Simulation summary

## oxygen vacancy in low-density amorphous InGaZnO4 (4.75 g/cm³), O environment 2In + 1Ga, 4-site mean
HSE06 results
remark: a learned potential made the glass; not checked against measurements
E_m,min for one vacancy hop, q = +2: 1.06 eV